compound & system & theory & remark & C_Q (e²qQ/h) of ¹⁷O [MHz] \\
\hline
a-InGaZnO (In:Ga:Zn = 3:1:1) & O atom (bonded to 1 In, 1 Ga and 1 Zn at 1.92 to 2.06 Å), no defects, quench #7 & r2SCAN with semicore states & such values missed their lab check; a learned potential made the glass & 4.17 \\
amorphous gallium zinc oxide with an atomic Ga:Zn ratio of 2:1 & O atom (bonded to 2 Ga and 1 Zn; 3.05 Å from the defect) at an O vacancy (charge +2; the missing O was bonded to 2 Ga and 1 Zn; nearest metals Zn at 2.6 Å, Zn at 3.0 Å, Ga at 3.1 Å, Ga at 3.2 Å and Ga at 3.6 Å) & LAK on r2SCAN geometries & such values missed their lab check; a learned potential made the glass & 4.73 \\